{"formula": "Ni4P4Sc5Si2", "sg": "Immm, no. 71", "xc": "DFT-PBE", "volume [Å³ per atom]": 15}